Calculated properties

According to HSE, LiBiSe$_2$ (lithium bismuth selenide) (R$\bar{3}$m, rhombohedral) has a calculated E$_g$ of 1.5 eV.

According to r2SCAN+U, Fe3VO7 (R3) has a total magnetic moment per atom of 0.0 μ_B/atom.

At the HSE level, La$_{12}$Cu$_5$Si$_3$BSe$_{12}$S$_{16}$ (P1, triclinic) shows a calculated E$_g$ of 2.5 eV.

At the r2SCAN+rVV10 level, ScTeI$_7$ (P$\bar{1}$, triclinic) shows a calculated density of 4.87 g/cc, a ΔE vs. competing phases of 24 meV per atom and a cohesive energy of 2.56 eV atom⁻¹.

According to HSE, CdBeSe$_2$ (cadmium beryllium selenide) (I$\bar{4}$2d, tetragonal) has a calculated minimum vertical gap between the valence and conduction bands of 2.81 eV.

At the r²SCAN level, V4MnNiIrSn (P4/nmm) shows a total magnetic moment per atom of 0.2 μ_B/atom.

At the r²SCAN level, Sc$_4$AsTe$_3$ (Cmmm, orthorhombic) shows a B$_0$ of 71 GPa.

At the PET-MAD, harmonic, on a structure that the potential relaxed and DFT didn't level, YMgAuO$_3$ (yttrium magnesium gold oxide) (R3m, rhombohedral) shows a lowest Γ-point optical phonon frequency from a machine-learned potential (negative if imaginary) of 79 cm-1, a highest zone-centre mode wavenumber from an ML force field neglecting LO/TO splitting of 666 cm-1, a lowest phonon frequency at cell-doubling wavevectors from a machine-learning potential (negative if imaginary) of 31 cm-1, a wavenumber of the largest imaginary mode from a machine-learned force field (written as negative, 0 if absent) of 0 cm-1, a phonon ω$_{max}$ (MLIP) of 689 cm-1 and a mean phonon frequency ⟨ω⟩ (MLIP) of 313 cm-1.

According to r²SCAN, Sc$_3$PdH$_4$ (scandium palladium hydride) (P4/mmm, tetragonal) has a mean atomic volume of 11 Å³ per atom.

At the r2SCAN+rVV10 level, GeS2 (P6222) shows a total magnetic moment per atom of 0.0 μ_B/atom.

According to r²SCAN, SiP$_2$O$_7$ (silicon pyrophosphate) (R$\bar{3}$, rhombohedral) has a G-modulus of 75 GPa and a Young's modulus of 178 GPa.

According to r²SCAN, Ti$_2$W$_3$B$_6$ (titanium tungsten boride) (I4$_1$md, tetragonal) has a total magnetic moment per atom of 0.0 μ_B/atom.

At the r²SCAN level, Ru$_4$AlSi$_3$ (ruthenium aluminum silicide) (I4/mmm, tetragonal) shows a calculated density of 8.59 g/cc, a ΔE vs. competing phases of 5 meV per atom, a cohesive energy of 6.08 eV atom⁻¹ and a DOS at E$_F$ of 0.17 per eV per atom.

According to spin-polarised G0W0@HSE06 (with r2SCAN+U's spin-orbit coupling added), NaCu$_3$MnTeO$_6$ (C2, monoclinic) (start: HSE06) has an E$_g$ (HSE06+G0W0+SOC) of 2.54 eV, a conduction-band-edge exchange splitting ΔE$_{ex}$ (G₀W₀/HSE06 + SOC) of 0.00 eV and an E(lowest empty d) − E$_{CBM}$ (G₀W₀/HSE06 + SOC) of 3.15 eV.

According to r2SCAN+U, NiMnSc$_2$O$_6$ (nickel manganese scandium oxide) (P2$_1$/c, monoclinic) has a calculated density of 5.05 g/cc and a ΔE vs. competing phases of 22 meV per atom.

At the r2SCAN+rVV10 level, BaGe2 (P-3m1) shows a formation energy per atom of -0.6 eV atom⁻¹.

At the r²SCAN level, NaAuHfO$_3$ (sodium gold hafnium oxide) (C2/m, monoclinic) shows a calculated density of 8.91 g/cc, a ΔE vs. competing phases of 56 meV per atom and a cohesive energy of 5.59 eV atom⁻¹.

According to r2SCAN+rVV10, FeBi (P6/mmm) has a formation energy per atom of 0.4 eV atom⁻¹.

At the r²SCAN level, the Sc-Zn-Ga compound ScZn$_2$Ga (P3, trigonal) (spin-unpolarized) shows a calculated density of 6.02 g/cc, a cohesive energy of 2.88 eV atom⁻¹ and a DOS at E$_F$ of 0.264 per eV per atom.

According to r²SCAN, the Mn-Pd-Be compound MnPdBe (P4/mmm, tetragonal) has a calculated E$_g$ of 0.0 eV.

At the r²SCAN level, ZnSi$_2$O$_5$ (P2$_1$/c, monoclinic) shows a calculated minimum vertical gap between the valence and conduction bands of 4.44 eV.

According to r2SCANh, SrCu$_2$O$_2$ (strontium copper oxide) (I4$_1$/amd, tetragonal) has a formation energy per atom of -1.5 eV atom⁻¹.

According to r2SCAN+U, MnFeO$_3$ (manganese iron oxide) (Cc, monoclinic) has a largest atom-resolved magnetic moment of 3.87 μ_B, a magnetization of 0.00 T and an energy of the lowest non-ferromagnetic order relative to the ferromagnetic state of -136 meV per magnetic atom.

According to r²SCAN, a (11$\bar{1}$) slab of SrCaCoN$_2$ (strontium calcium cobalt nitride) (C2/m, monoclinic) has a surface energy per unit area of 0.8 J/m2.

According to r²SCAN, a (100) slab of Fe-Co-Pd compound Fe$_2$CoPd (Fm$\bar{3}$m, cubic) has a surface energy per unit area of 2.1 J/m2.

At the AMSET (on r2SCAN's bands) level, MgZnTe2 (I-42d) (light: 450, lifetime: 1, gap: HSE06, bands: semilocal) shows an electron drift mobility in the PV cell of 318.7 cm² V⁻¹ s⁻¹ and a μ$_p$ in the cell of 36.6 cm² V⁻¹ s⁻¹.

At the r²SCAN level, MgWAg2 (P2/m) shows a formation energy per atom of -0.1 eV atom⁻¹.

At the r2SCAN+rVV10 level, NbCo2As3 (Pnma) shows a formation energy per atom of -0.4 eV atom⁻¹.

At the r²SCAN level, Nb3N2 (P-31m) shows a calculated density of 8.25 g/cc, a ΔE vs. competing phases of 33 meV per atom, a cohesive energy of 6.91 eV atom⁻¹ and a DOS at E$_F$ of 0.41 per eV per atom.

At the r2SCAN+U level, Ba4Mo2TcO12 (R-3m) shows a largest atom-resolved magnetic moment of 1.59 μ_B, a magnetization of 0.00 T and an energy of the lowest non-ferromagnetic order relative to the ferromagnetic state of -53 meV per magnetic atom.

According to r2SCAN+rVV10, LaBiS$_3$ (lanthanum bismuth sulfide) (P2$_1$/m, monoclinic) has a calculated density of 5.68 g/cc and a cohesive energy of 4.66 eV atom⁻¹.

At the r2SCAN+U level, CoPd$_2$ZrO$_6$ (cobalt palladium zirconium oxide) (Pmc2$_1$, orthorhombic) (remark: the magnetic order is undecided) shows a largest atom-resolved magnetic moment of 2.59 μ_B, a magnetization of 0.30 T, a magnitude of the spin polarization at the Fermi level of 56 % and an energy of the lowest non-ferromagnetic order relative to the ferromagnetic state of 0.0 meV per magnetic atom.